First-principles data

r2SCAN+rVV10 predicts that La,Cl-codoped monoclinic Hf0.5Zr0.5O2 (P21/c) with La on 6.25% of cation sites and Cl on 3.12% of anion sites (zero stress, one Hf15Zr15La2O62Cl2 special quasirandom structure (SQS)) (remark: not checked against measurements) has a smallest pseudocubic lattice constant of 5.155 angstrom, an intermediate-length cell edge in the pseudocubic setting of 5.276 angstrom and a longest pseudocubic axis of 5.297 angstrom.
DFT-r2SCAN predicts that an O atom (bonded to 1 In and 2 Ga at 1.82 to 2.17 Å) in amorphous InGaZnO_x (In/Ga/Zn molar ratio 1/4/1) (melt-quench model no. 5, without defects) (remark: such values missed their lab check; a learned potential made the glass) has an oxygen-17 quadrupolar coupling C_Q of 5.40 MHz and an electric field gradient asymmetry parameter of 0.08.
DFT-HSE06 gives the (Si_Al–Si_Al) defect complex in zinc-blende aluminum arsenide in F-43m (lowest-energy configuration for each charge state) (remark: not checked against measurements) a ΔE^f (q = 0, hydrostatic, ΔV/V0 = -1.5%) of -44 meV, a ΔE^f (q = 0, hydrostatic, ΔV/V0 = +1.5%) of 38 meV, a ΔEf at -2% biaxial strain in the (001) plane, lowest-energy defect orientation, q = 0 of -82 meV, a ΔEf at +2% biaxial strain in the (001) plane, lowest-energy defect orientation, q = 0 of 16 meV, a change in defect formation energy at -1% strain under uniaxial stress along [110] for charge state 0, most favorable orientation of -37 meV and a change in defect formation energy at +1% strain under uniaxial stress along [110] for charge state 0, most favorable orientation of -23 meV.
r2SCAN ΔSCF on HSE06 geometries gives an O atom (bonded to 2 Hf at 2.00 to 2.01 Å and 1 La at 2.32 Å; 4.9 Å from the defect's centre; 2.3 Å into the amorphous HfO2 from the SiO2/HfO2 interface nearest the channel's upper face) at an O vacancy with added H (charge +1; at the SiO2/HfO2 interface nearest the channel's upper face) in a stack of La-doped HfO2/SiO2 on Si(001) (remark: atoms' shifts narrowly missed their lab check; one small model of the interface; includes a wider rearrangement of the stack; atoms move off their sites; includes this model's interface dipole) an O 1s CLS vs. the average BE in the interior of the defect-free a-SiO2 layer atop the channel of -2.38 eV.
LAK on r2SCAN geometries predicts that an O atom (bonded to 2 In and 2 Zn; 3.35 Å from the defect) (the lower in coupling of 2 such) at an O vacancy (charge 0; the missing O was bonded to 1 In and 2 Zn; nearest metals Zn at 1.7 Å, In at 1.8 Å, Zn at 2.3 Å, Zn at 3.4 Å and Zn at 3.5 Å) in amorphous In-Zn oxide (In:Zn = 1:1) (remark: such values missed their lab check; a learned potential made the glass; the structure isn't a minimum in HSE06) has an oxygen-17 quadrupolar coupling C_Q of -1.09 MHz.
TASK on r2SCAN geometries predicts that InSb (F-43m) with Ga on 3.12% of the In sites (4.5×10²⁰ cm⁻³) (periodic array of neutral dopants, at the undoped r2SCAN+rVV10 lattice, no spin-orbit coupling) (remark: not checked against measurements) has an rms electron–impurity matrix element times supercell volume at momentum transfer 0.83 Å⁻¹, 0.74 eV from the band edge of 90 eV Å³.
PBEsol ΔSCF on r2SCAN+rVV10 geometries gives an F atom (bonded to 3 Pd of the surface; one of 2 alike) of reacted XeF2 (split into Xe (on Pd) and 2 × F (on Pd)) on clean Pd(111) (surface concentration Γ = 0.95 nm⁻²) (remark: not checked against measurements; other products may be lower) a ΔBE(F 1s) vs. F bonded to Xe in XeF2(g) (adsorbate-free surface work function Φ added) of -3.89 eV.
rev-vdW-DF2 gives the band of the bend of SiH bonded to two Cl and Si (the higher in wavenumber of 2 such; one mode per cell) at the reacting site after the step SiHCl3(g) → SiHCl2* + Cl* (at the two atoms of one dimer (bare Si and bare Si)) on otherwise Cl-terminated Si(001)-2×1 (2.4 nm² surface cell) (remark: the product may have lower forms) a harmonic wavenumber of 759 cm-1.
RPBE//rev-vdW-DF2 gives the reaction Ir(acac)3* → Ir(CH3C(O)CC(CH3)O)(acac)2* + H* on Ir(111) precovered with 3.1 C2H5 per nm² (1.61 nm² cell, acac: acetylacetonate) (remark: the barrier may be too high, as the path starts above the reactants' lowest state) a transition-state destabilisation relative to the clean surface, both energies referenced to the gas (positive = less stable) of 2.37 eV.
r2SCAN+rVV10 predicts that the K_i defect in cubic gallium antimonide has a Bader charge of the K atom in charge state +1 of 0.62 e.
TASK on r2SCAN+rVV10 geometries gives a metal–ferroelectric–metal stack (P4mm PbZr0.5Ti0.5O3 (001) film, RhAl (001) electrodes with Rh termination, short-circuited) (16 cation planes thick, ending in (Zr,Ti)O2 below and PbO above, ordered alloy, CsCl-type RhAl strained to fit the film, abrupt single-domain model, at the bottom electrode) (remark: the same calculation in r2SCAN+rVV10 missed its lab check; the electrode is strained by up to 5.2%; a band edge is near the Fermi level in r2SCAN+rVV10, so carriers may spill into the film; includes any change in the interface's bonding) a change in electron Schottky barrier height on polarization reversal (P away from minus toward the electrode) of 1.69 eV.
r2SCAN+rVV10 predicts that a single Co adatom on Cu(1 ML, pseudomorphic)/Pt(111) (remark: the added element's arrangement is assumed) has a nearest-neighbor Cu distance at the saddle point of the minimum-barrier hop of 2.31 angstrom, a zTS − z_top(clean) for the lowest-barrier hop of 1.61 angstrom, a Bader charge at the saddle point of the lowest-barrier hop of 0.15 e and an absolute Hirshfeld spin moment of the adatom at the saddle point of the easiest hop of 2.16 μ_B.